Calculations on the neutral S_{Sb} defect in Bi2S3Sb2 (No. 166) (28-atom host supercell) with r²SCAN+D3(BJ) yield a mean radial shift ⟨Δr⟩ of the defect's first neighbours (negative if inward) of 0.046 angstrom and a largest atomic shift in the host crystal of 0.139 angstrom.
With r²SCAN+rVV10, we obtain for the Mo_{Mn} defect in β-Al9Mn3Si (on 1 of 6 sublattice sites) a net spin magnetization integrated over the cell of 8.988 μB and a max. atomic spin moment m_s of 2.103 μB.
With r²SCAN+D3(BJ)-ATM, we obtain for the K_{Ca} defect (site 1 of 2) in AgCa2O6Ru (No. 146) (on 1 of 14 sublattice sites) a net spin magnetization integrated over the cell of 6 μB and a max. atomic spin moment m_s of 1.262 μB.
With HSE06 hybrid DFT, we obtain for the N_{B} defect in yttrium hexaboride (No. 221) (on 1 of 48 sublattice sites) a N(E) within ~0.4 eV of E_F of 0.121 states/eV per atom.